Simulation summary

a V_O+2H complex in a-InGaZnO (In:Ga:Zn = 1:3:6) (site mean) was studied in DD-PBE0 (remark: a learned potential made the glass; not checked against measurements; a larger cell would probably lower r2SCAN's barrier at some sites), where its lowest single-step Ea (2 M–H → H2, q = 0) equals 1.42 eV.
Within rev-vdW-DF2//r2SCAN+rVV10, the etch step *Ni + *Cl → NiCl(g) (the Ni is an adatom, and takes Cl from the terrace) on NiAl(110), terrace coverage 1.1 Cl/nm² (A = 0.92 nm² per surface cell) (remark: not checked against measurements; another form of the site takes a further ligand with no barrier; the open-shell product is less sure) is found to have an E_rxn to the isolated products of 3.19 eV.
Within B2GP-PLYP-D3(BJ)//ωB97X-D3(BJ), dissociative electron attachment to gas-phase ZrCl2(NH2)2 producing ZrCl2(NH2)⁻ and NH2 (remark: not checked against measurements) is found to have a thermodynamic threshold energy at 0 K of 3.35 eV.
Within ωB97M-V/C-PCM//B3LYP-D4, the aqueous H2O2 + Sn(OH)3(OGa(OH)2(H2O)) reaction that gives Ga(OH)2(OOH)(H2O) + Sn(OH)4 (purely implicit solvation in pure water, undissociated molecules at 1 M) (remark: checked against only a few measurements) is found to have a ΔG_rxn at 25 °C of 14.3 kJ mol⁻¹.
MoF6 adsorbed on a full inhibitor layer of acetic acid (bound by AcOH + OH* → C2H3O2* + H2O; 5.4 per nm²), less one molecule per cell, on a-Al2O3 (7.2 OH/nm²) (slab cell with a surface area of 1.11 nm²) was studied in rev-vdW-DF2//r2SCAN+rVV10 (remark: not checked against measurements; one patch of a glass that a learned potential made; the reference layer relaxed to a lower form; the slab has a lower form), where its molecular ΔE_ads (negative for binding) equals -0.36 eV.
Within TASK on r2SCAN geometries, silicon (space group Fd-3m) substitutionally doped with indium to 9.2×10²⁰ atoms/cm³ (1.85 atomic percent) (periodically repeated neutral dopants, lattice constants fixed at the undoped r2SCAN values, no SOC) (remark: not checked against measurements) is found to have an unfolded-band spectral weight at kF of 69 %, a contribution of indium orbitals to the band on the Fermi surface (FS) of 13 % and a replaced-atom character of the undoped band at the Fermi surface of 1.9 %.
Within HSE06 ΔSCF, a Si atom (bonded to 1 O at 1.64 Å and 3 Si at 2.32 to 2.35 Å; 2.9 Å from the defect's centre; 2.4 Å into the Si from the interface) at a regular Si-Si bond with added F (charge +1; 0.6 Å into the Si from the interface) in a stack of SiO2 on (001) silicon (model 3) (remark: atoms' shifts narrowly missed their lab check; one small model of the interface; the passivant doesn't stay bonded at the defect; the named bond stays whole, and another breaks; the frozen core made Si's shifts 12% too large in test molecules) is found to have a Si 2p core-level shift relative to the same atom in the defect-free structure of 0.38 eV.
the gas-phase EI fragmentation pathway Co(CO)(NO) + e⁻ → [Co(NO)]⁺ + CO + 2e⁻ was studied in CCSD(T)//ωB97X-D3(BJ) (remark: not checked against measurements; some of this molecule's thresholds have a large triples correction), where its thermodynamic threshold energy at 0 K equals 9.09 eV.
Within LAK on r2SCAN geometries, an In atom (neighbours O at 2.11, 2.14, 2.18, 2.23 and 2.32 Å; nearest metal Zn at 3.03 Å; 4.65 Å from the defect) at an O vacancy (charge +1; the missing O was bonded to 2 In and 1 Zn; nearest metals In at 1.9 Å, In at 2.0 Å, Zn at 2.1 Å, Zn at 3.4 Å and Zn at 3.4 Å) in a-InZnO (In:Zn = 1:1) (remark: a learned potential made the glass; it may ionize in a larger cell; this form is never the stable one in HSE06) is found to have a s-orbital spin population in the atom's PAW sphere of 0.005 electrons, an atomic p spin population (PAW sphere) of 0.003 electrons and a d-projected spin population within the atomic PAW sphere of 0.000 electrons.
A C atom (bonded to H and 2 C; one of 2 alike) of intact adsorbed CoCp(CO)2 on clean TiN(100) (at a coverage of 0.86/nm²) was studied in RPBE ΔSCF on r2SCAN+rVV10 geometries (remark: not checked against measurements; partly dissociated, with a bond stretched by over 18%), where its core-level C 1s binding-energy shift (relative to C bonded to H, 2 C and Co in gaseous CoCp(CO)2, after adding the adsorbate-free surface's work function) equals -4.21 eV.
Within r2SCAN+rVV10, 3-hexyne adsorbed on bare α-MoO3(010) (molecular adsorbate, areal density 0.77 nm⁻²) (remark: electrons probably enter the slab's conduction band, so it's sensitive to the cell and method; a bond of the surface opens) is found to have an Ead (negative values indicate attraction to the surface) of -1.32 eV.
amorphous In-Ga-Zn-O (In:Ga:Zn = 1:1:2) (free of defects) was studied in r2SCAN with semicore states (remark: such values missed their lab check; a learned potential made the glass), where its mean absolute ¹⁷O quadrupolar coupling constant C_Q averaged over 6 quenched samples equals 3.51 MHz, its mean absolute ¹⁷O quadrupolar coupling constant C_Q (minimum of 6 quenched samples) equals 3.29 MHz, its maximum over 6 quenched structures of the average absolute quadrupolar coupling C_Q for ¹⁷O equals 3.67 MHz, its scatter (1σ) of the mean size of the quadrupole coupling C_Q of ¹⁷O (over 6 quenched samples) equals 0.12 MHz, its mean size of the quadrupole coupling C_Q of ⁶⁷Zn (mean over 6 quenched samples) equals 22.9 MHz and its mean size of the quadrupole coupling C_Q of ⁶⁷Zn (lowest of 6 quenched samples) equals 20.7 MHz.